Task: estimate the PBE result for Ni2AuSn (F-43m, #216).
Answer: electronic density of states near the Fermi level (within about 0.2 eV) 0.634 states/eV per atom and Fermi velocity averaged over the Fermi surface 5.731 10⁵ m/s

Task: estimate the PBE result for MgCdZn2O4 (Pm, #6).
Answer: E_f -1.6 eV atom⁻¹